Simulation summary

r2SCAN+rVV10 gives (dimethylamino)trimethylsilane adsorbed on pristine Si–Co–Si trilayer-terminated CoSi2(111) (supercell area of 1.10 nm²) (remark: not checked against measurements) a ΔE_ads for the molecularly adsorbed state (negative = stable) of -1.11 eV.
rev-vdW-DF2//r2SCAN+rVV10 predicts that bis(tert-butylimido)bis(dimethylamido)molybdenum adsorbed on a full inhibitor layer of bis(dimethylamino)dimethylsilane (bound by SiMe2(NMe2)2 → SiC4H12N* + C2H6N*; 1.1 per nm²) on clean TiN(100) (supercell area of 1.78 nm²) (remark: not checked against measurements) has a ΔE_ads for the molecularly adsorbed state (negative = stable) of -0.71 eV.